Simulation summary

1. Sm-type Tb: optB86b-vdW (remark: 4f moments left out) net magnetic moment μ 0.00 μ_B/atom [measured: Tb (phase not stated): saturation moment per atom = 9.34 μB (saturation moment of metal)]
2. TbFe6Sn6 (Cmcm): r²SCAN bulk modulus B0 105 GPa